oxygen vacancy near the a-Al$_{2}$O$_{3}$/a-InGaZn$_{4}$O$_{7}$ interface, 2.2 Å deep in a-InGaZn$_{4}$O$_{7}$, measured from interface 1
functional: r2SCAN
remark: one site in one model; shallow levels aren't counted; a lower structure may be missing
stable charge state at the VBM of amorphous InGaZn$_{4}$O$_{7}$: 2 e
stable charge state at the CBM of amorphous InGaZn$_{4}$O$_{7}$: 0.00 e